| Formula | Space group | Case | Functional | Remark | Result |
|---|---|---|---|---|---|
| cubic AlCu2Ti | Fm-3m, #225 | - | PBEsol | - | wavenumber of the lowest-lying optical phonon at the Brillouin zone centre (negative if imaginary) 142.6 cm-1; total EPC strength λ 0.282; electronic MFP λ_e (T = 300 K) 7.050 nm |
| MgSn5 | P-62m | - | SevenNet-0 (machine-learned potential) | - | wavenumber of the lowest-lying optical phonon at the Brillouin zone centre (negative if imaginary) 17.88 cm-1 |
| cubic lead diselenide (PbSe2) | Pa-3, #205 | - | r2SCAN | - | wavenumber of the lowest-lying optical phonon at the Brillouin zone centre (negative if imaginary) 17.51 cm-1 |
| tetragonal AlGa2N3 | I-4m2, #119 | pressurized to 10 GPa | PBEsol | - | wavenumber of the lowest-lying optical phonon at the Brillouin zone centre (negative if imaginary) 175.4 cm-1; direction-averaged lattice contribution to the thermal conductivity at 300 K 149.0 W m-1 K-1; lattice thermal conductivity κ_⊥ (normal to c) at 300 K 168.2 W m-1 K-1; κ_l,avg (300 K, no isotope scattering) 165.9 W m-1 K-1 |
| Rb2PdF5 | P4/mmm | +1.2% biaxial strain in the (100) plane | SevenNet-l3i5 (machine-learned potential) | - | wavenumber of the lowest-lying optical phonon at the Brillouin zone centre (negative if imaginary) 36.95 cm-1 |
| tetragonal MgLi2H4 | I4/mmm, #139 | - | PBEsol | - | wavenumber of the lowest-lying optical phonon at the Brillouin zone centre (negative if imaginary) -315.1 cm-1; ε_∞ (isotropic average) 3.846; long-wavelength index of refraction (isotropic average) 1.961; Δn (n_e − n_o) -0.133 |
| hexagonal NaCsSe | P-6m2, #187 | - | PBEsol | - | wavenumber of the lowest-lying optical phonon at the Brillouin zone centre (negative if imaginary) 51.90 cm-1; direction-averaged lattice contribution to the thermal conductivity at 300 K 0.777 W m-1 K-1; lattice thermal conductivity κ_⊥ (normal to c) at 300 K 0.834 W m-1 K-1; κ_L along the c axis at 300 K 0.665 W m-1 K-1; κ_l,avg (300 K, no isotope scattering) 0.781 W m-1 K-1; ε_∞ (isotropic average) 4.162 |
| orthorhombic ZnAg2GeS2Te2 | Fmm2, #42 | - | PET-OMAD-S (machine-learned potential) | - | wavenumber of the lowest-lying optical phonon at the Brillouin zone centre (negative if imaginary) 37.01 cm-1 |
| infinite-layer NiLaO2 | - | (001) biaxial strain, ε = -2.4% | HSE06 | doubtful | wavenumber of the lowest-lying optical phonon at the Brillouin zone centre (negative if imaginary) -191.8 cm-1 |
| rhombohedral Al3Ga2N3P2 | R3m, #160 | pressurized to 5 GPa | SevenNet-0 (machine-learned potential) | doubtful: it relaxed to a cell whose proportions differ from the given one's by over 8% | wavenumber of the lowest-lying optical phonon at the Brillouin zone centre (negative if imaginary) 44.48 cm-1 |
| trigonal NiRbSbF6 | P3, #143 | - | PBEsol | - | wavenumber of the lowest-lying optical phonon at the Brillouin zone centre (negative if imaginary) 73.77 cm-1 |
| orthorhombic SnCaBaO4 | Cmcm, #63 | fixed BaSrSnO4 cell | SevenNet-0 (machine-learned potential) | - | wavenumber of the lowest-lying optical phonon at the Brillouin zone centre (negative if imaginary) -166.9 cm-1 |
| tetragonal Cu2Ta3 | I4/mmm, #139 | - | HISS | - | wavenumber of the lowest-lying optical phonon at the Brillouin zone centre (negative if imaginary) 102.3 cm-1 |
| tetragonal ZnAg2Cl4 | I-42m, #121 | - | PET-OMat-S (machine-learned potential) | - | wavenumber of the lowest-lying optical phonon at the Brillouin zone centre (negative if imaginary) 30.52 cm-1 |
| rhombohedral tin(IV) sulfide (SnS2) | R-3m, #166 | (0001) biaxial strain, ε = -0.8% | HSE06+D3(BJ) | - | wavenumber of the lowest-lying optical phonon at the Brillouin zone centre (negative if imaginary) 27.56 cm-1 |
| Cs4H4TeS3 | Cm | - | PBEsol | - | wavenumber of the lowest-lying optical phonon at the Brillouin zone centre (negative if imaginary) 21.29 cm-1 |